Calculations on Nb$_{2}$Ta$_{3}$C$_{5}$ (space group C2/m, no. 12) with DFT (PBE) yield an electronic density of states near the Fermi level (within about 0.2 eV) of 0.340 states/eV per atom. Calculations on NbGaCGe (space group P3m1, no. 156) with PET-OMat-S (machine-learned potential) (remark: without LO-TO splitting) yield a highest-frequency Γ mode without LO–TO splitting of 812 1/cm. With rev-vdW-DF2, we obtain for WS$_{3}$ (tungsten(VI) sulfide) (space group Pm-3m, no. 221) (+2.4% (111) biaxial strain) a V/N of 25.8 Å3/atom. Calculations on AlGaInN$_{3}$ (space group P3m1, no. 156) with GW (G0W0 from PBE) yield a calculated min. direct gap of 2.591 eV.